Simulation summary

Compound & Symmetry & Case & Functional & Average strain perpendicular to the loading direction [%] \\
\hline
Ti2Co2GeSi & P-6 & +3% uniaxial strain along [0001] & r2SCAN & -0.905 \\
tetragonal BaNi2As2 & I4/mmm & -2.4% uniaxial strain along [110] & PBEsol & 1.034 \\
NaMn₂InTe₄ & I4̄2m, #121 & +4.5% uniaxial strain along [110] & PBE & -1.805 \\
InGaAlSb3 & P3m1 & +0.75% uniaxial strain along [1-100] & PBEsol & -0.210 \\
Ruddlesden-Popper Sr2ZrO4 & I4/mmm & +1% uniaxial strain along [110] & r2SCAN & -0.286 \\
In2CO & R-3m & -1.6% uniaxial strain along [0001] & PBE & 0.351 \\
Ta3Nb3Ge2 & R32 & +0.75% uniaxial strain along [0001] & PBEsol & -0.268 \\
MgZnO₂ & R3̄m, #166 & -2% uniaxial strain along [0001] & PBEsol & 0.495 \\